crystal	system	functional	result
isolated neutral N–Ir atom pair	lowest electronic state found, spin-unrestricted	scalar-relativistic r²SCAN	spin-squared expectation value ⟨S²⟩ at 1.1 Å 0.00; spin-squared expectation value ⟨S²⟩ at 1.2 Å 0.00; spin-squared expectation value ⟨S²⟩ at 1.3 Å 0.00; spin-squared expectation value ⟨S²⟩ at 1.4 Å 0.00; spin-squared expectation value ⟨S²⟩ at 1.5 Å 0.00
isolated neutral Li–Br atom pair	lowest electronic state found, spin-unrestricted	scalar-relativistic r²SCAN	spin-squared expectation value ⟨S²⟩ at 0.35 Å 0.00; spin-squared expectation value ⟨S²⟩ at 0.4 Å 0.00; spin-squared expectation value ⟨S²⟩ at 0.45 Å 0.00; spin-squared expectation value ⟨S²⟩ at 0.5 Å 0.00; spin-squared expectation value ⟨S²⟩ at 0.6 Å 0.00; spin-squared expectation value ⟨S²⟩ at 0.7 Å 0.00
isolated neutral Sb–Lu atom pair	lowest electronic state found, spin-unrestricted	scalar-relativistic r²SCAN	spin-squared expectation value ⟨S²⟩ at 1.5 Å 0.00; spin-squared expectation value ⟨S²⟩ at 1.6 Å 0.00; spin-squared expectation value ⟨S²⟩ at 1.8 Å 0.00; spin-squared expectation value ⟨S²⟩ at 2 Å 0.00; spin-squared expectation value ⟨S²⟩ at 2.2 Å 0.00; spin-squared expectation value ⟨S²⟩ at 2.4 Å 0.00
isolated neutral He–Mo atom pair	lowest electronic state found, spin-unrestricted	scalar-relativistic r²SCAN	spin-squared expectation value ⟨S²⟩ at 0.7 Å 2.01; spin-squared expectation value ⟨S²⟩ at 0.8 Å 2.01; spin-squared expectation value ⟨S²⟩ at 0.9 Å 6.01; spin-squared expectation value ⟨S²⟩ at 1 Å 6.00; spin-squared expectation value ⟨S²⟩ at 1.1 Å 6.00; spin-squared expectation value ⟨S²⟩ at 1.2 Å 6.00
an isolated pair of neutral Be and Ca atoms	lowest electronic state found, spin-unrestricted	scalar-relativistic r²SCAN	spin-squared expectation value ⟨S²⟩ at 0.3 Å 2.00; spin-squared expectation value ⟨S²⟩ at 0.35 Å 0.00; spin-squared expectation value ⟨S²⟩ at 0.4 Å 0.00; spin-squared expectation value ⟨S²⟩ at 0.45 Å 2.00; spin-squared expectation value ⟨S²⟩ at 0.5 Å 2.01; spin-squared expectation value ⟨S²⟩ at 0.6 Å 2.01
isolated neutral C–Mo atom pair	lowest electronic state found, spin-unrestricted	scalar-relativistic r²SCAN	spin-squared expectation value ⟨S²⟩ at 1.5 Å 2.22
isolated neutral Be–Br atom pair	lowest electronic state found, spin-unrestricted	scalar-relativistic r²SCAN	spin-squared expectation value ⟨S²⟩ at 0.8 Å 0.75; spin-squared expectation value ⟨S²⟩ at 0.9 Å 0.75; spin-squared expectation value ⟨S²⟩ at 1 Å 0.75; spin-squared expectation value ⟨S²⟩ at 1.1 Å 0.75; spin-squared expectation value ⟨S²⟩ at 1.2 Å 0.75; spin-squared expectation value ⟨S²⟩ at 1.3 Å 0.75
isolated neutral Zn–Rh atom pair	lowest electronic state found, spin-unrestricted	scalar-relativistic r²SCAN	spin-squared expectation value ⟨S²⟩ at 1.3 Å 0.76; spin-squared expectation value ⟨S²⟩ at 1.4 Å 0.76; spin-squared expectation value ⟨S²⟩ at 1.5 Å 0.75; spin-squared expectation value ⟨S²⟩ at 1.6 Å 0.75; spin-squared expectation value ⟨S²⟩ at 1.8 Å 0.79; spin-squared expectation value ⟨S²⟩ at 2 Å 0.86
isolated neutral O–Bi atom pair	lowest electronic state found, spin-unrestricted	scalar-relativistic r²SCAN	spin-squared expectation value ⟨S²⟩ at 0.2 Å 3.76; spin-squared expectation value ⟨S²⟩ at 0.25 Å 3.76; spin-squared expectation value ⟨S²⟩ at 0.3 Å 3.76; spin-squared expectation value ⟨S²⟩ at 0.35 Å 3.75; spin-squared expectation value ⟨S²⟩ at 0.4 Å 3.76; spin-squared expectation value ⟨S²⟩ at 0.45 Å 3.76
isolated neutral Ge–Pt atom pair	lowest electronic state found, spin-unrestricted	scalar-relativistic r²SCAN	spin-squared expectation value ⟨S²⟩ at 1.4 Å 0.00; spin-squared expectation value ⟨S²⟩ at 1.5 Å 0.00; spin-squared expectation value ⟨S²⟩ at 1.6 Å 0.00; spin-squared expectation value ⟨S²⟩ at 1.8 Å 0.00; spin-squared expectation value ⟨S²⟩ at 2 Å 0.00
isolated neutral Ca–Te atom pair	lowest electronic state found, spin-unrestricted	scalar-relativistic r²SCAN	spin-squared expectation value ⟨S²⟩ at 0.25 Å 2.01; spin-squared expectation value ⟨S²⟩ at 0.3 Å 2.02; spin-squared expectation value ⟨S²⟩ at 0.35 Å 2.01; spin-squared expectation value ⟨S²⟩ at 0.4 Å 0.00; spin-squared expectation value ⟨S²⟩ at 0.45 Å 0.00; spin-squared expectation value ⟨S²⟩ at 0.5 Å 2.01
isolated neutral Ag–Bi atom pair	lowest electronic state found, spin-unrestricted	scalar-relativistic r²SCAN	spin-squared expectation value ⟨S²⟩ at 0.4 Å 0.00; spin-squared expectation value ⟨S²⟩ at 0.45 Å 0.00; spin-squared expectation value ⟨S²⟩ at 0.5 Å 0.00; spin-squared expectation value ⟨S²⟩ at 0.6 Å 2.03; spin-squared expectation value ⟨S²⟩ at 0.7 Å 0.00; spin-squared expectation value ⟨S²⟩ at 0.8 Å 0.00